Computed values

Q: What does r2SCAN meta-GGA give for trigonal iridium aluminum silicide Ir2Al2Si (P-3m1)?
A: The Fermi-level DOS projected onto Ir 5d orbitals (per eV per Ir atom) is 0.41, the Fermi-level DOS projected onto Al 3p orbitals (per eV per Al atom) is 0.20 and the Fermi-level DOS projected onto Si 3p orbitals (per eV per Si atom) is 0.22.

Q: What does r2SCAN meta-GGA give for La2Ni (P-62m)?
A: The Fermi-level DOS projected onto La 5d orbitals (per eV per La atom) is 1.05, the Fermi-level DOS projected onto La 4f orbitals (per eV per La atom) is 0.098 and the Fermi-level DOS projected onto Ni 3d orbitals (per eV per Ni atom) is 0.49.

Task: estimate the r2SCAN meta-GGA result for monoclinic Ca8PdCu2 intermetallic (Cm).
Answer: Fermi-level DOS projected onto Ca 3d orbitals (per eV per Ca atom) 0.55, Fermi-level DOS projected onto Pd 4d orbitals (per eV per Pd atom) 0.078 and Fermi-level DOS projected onto Cu 3d orbitals (per eV per Cu atom) 0.048

Task: estimate the r2SCAN meta-GGA result for cubic Co10GeB3 (Fm-3m).
Answer: Fermi-level DOS projected onto Co 3d orbitals (per eV per Co atom) 1.39, Fermi-level DOS projected onto Ge 4s orbitals (per eV per Ge atom) 0.074, Fermi-level DOS projected onto Ge 4p orbitals (per eV per Ge atom) 0.17 and Fermi-level DOS projected onto B 2p orbitals (per eV per B atom) 0.14

Q: What does r2SCAN meta-GGA give for tetragonal lanthanum magnesium ruthenium carbide La2MgRuC (P4/mmm)?
A: The Fermi-level DOS projected onto La 5d orbitals (per eV per La atom) is 0.72, the Fermi-level DOS projected onto La 4f orbitals (per eV per La atom) is 0.067, the Fermi-level DOS projected onto Ru 4d orbitals (per eV per Ru atom) is 0.41 and the Fermi-level DOS projected onto C 2p orbitals (per eV per C atom) is 0.081.

Task: estimate the r2SCAN meta-GGA result for orthorhombic Sc2MoRu3 intermetallic (Cmmm).
Answer: Fermi-level DOS projected onto Sc 3d orbitals (per eV per Sc atom) 0.14, Fermi-level DOS projected onto Mo 4d orbitals (per eV per Mo atom) 0.78 and Fermi-level DOS projected onto Ru 4d orbitals (per eV per Ru atom) 0.27

Task: estimate the r2SCAN meta-GGA result for tetragonal SrY2Zn3 intermetallic (P4/mmm).
Answer: Fermi-level DOS projected onto Sr 4d orbitals (per eV per Sr atom) 0.63, Fermi-level DOS projected onto Y 4d orbitals (per eV per Y atom) 1.15 and Fermi-level DOS projected onto Zn 3d orbitals (per eV per Zn atom) 0.013

Task: estimate the r2SCAN meta-GGA result for cubic lanthanum cobalt tin carbide La21Co8Sn7C12 (Fm-3m).
Answer: Fermi-level DOS projected onto La 5d orbitals (per eV per La atom) 0.57, Fermi-level DOS projected onto La 4f orbitals (per eV per La atom) 0.072, Fermi-level DOS projected onto Co 3d orbitals (per eV per Co atom) 0.62, Fermi-level DOS projected onto Sn 5s orbitals (per eV per Sn atom) 0.007, Fermi-level DOS projected onto Sn 5p orbitals (per eV per Sn atom) 0.25 and Fermi-level DOS projected onto C 2p orbitals (per eV per C atom) 0.19

Q: What does r2SCAN meta-GGA give for monoclinic Zr4ZnIn intermetallic (C2/m)?
A: The Fermi-level DOS projected onto Zr 4d orbitals (per eV per Zr atom) is 0.80, the Fermi-level DOS projected onto Zn 3d orbitals (per eV per Zn atom) is 0.013, the Fermi-level DOS projected onto In 5s orbitals (per eV per In atom) is 0.025 and the Fermi-level DOS projected onto In 5p orbitals (per eV per In atom) is 0.45.

Task: estimate the r2SCAN meta-GGA result for tetragonal Nb2Ir2Au intermetallic (P4/mbm).
Answer: Fermi-level DOS projected onto Nb 4d orbitals (per eV per Nb atom) 0.89, Fermi-level DOS projected onto Ir 5d orbitals (per eV per Ir atom) 0.38 and Fermi-level DOS projected onto Au 5d orbitals (per eV per Au atom) 0.15

Q: What does r2SCAN meta-GGA give for orthorhombic Pd6Cu2Al intermetallic (Fmmm)?
A: The Fermi-level DOS projected onto Pd 4d orbitals (per eV per Pd atom) is 0.36, the Fermi-level DOS projected onto Cu 3d orbitals (per eV per Cu atom) is 0.19 and the Fermi-level DOS projected onto Al 3p orbitals (per eV per Al atom) is 0.19.

Task: estimate the r2SCAN meta-GGA result for monoclinic La2Mg3Pd2 intermetallic (C2/m).
Answer: Fermi-level DOS projected onto La 5d orbitals (per eV per La atom) 1.17, Fermi-level DOS projected onto La 4f orbitals (per eV per La atom) 0.10 and Fermi-level DOS projected onto Pd 4d orbitals (per eV per Pd atom) 0.13

Task: estimate the r2SCAN meta-GGA result for orthorhombic nickel gold nitride Ni3AuN (Cmmm).
Answer: Fermi-level DOS projected onto Ni 3d orbitals (per eV per Ni atom) 0.83, Fermi-level DOS projected onto Au 5d orbitals (per eV per Au atom) 0.11 and Fermi-level DOS projected onto N 2p orbitals (per eV per N atom) 0.50

Task: estimate the r2SCAN meta-GGA result for monoclinic scandium cobalt phosphide ScCoP (P21/m).
Answer: Fermi-level DOS projected onto Sc 3d orbitals (per eV per Sc atom) 0.33, Fermi-level DOS projected onto Co 3d orbitals (per eV per Co atom) 0.64 and Fermi-level DOS projected onto P 3p orbitals (per eV per P atom) 0.11

Task: estimate the r2SCAN meta-GGA result for monoclinic copper scandium sulfide CuSc5S4 (C2/m).
Answer: Fermi-level DOS projected onto Cu 3d orbitals (per eV per Cu atom) 0.078, Fermi-level DOS projected onto Sc 3d orbitals (per eV per Sc atom) 0.64 and Fermi-level DOS projected onto S 3p orbitals (per eV per S atom) 0.061

Task: estimate the r2SCAN meta-GGA result for tetragonal MnFe7 intermetallic (I4/mmm).
Answer: Fermi-level DOS projected onto Mn 3d orbitals (per eV per Mn atom) 0.53 and Fermi-level DOS projected onto Fe 3d orbitals (per eV per Fe atom) 0.59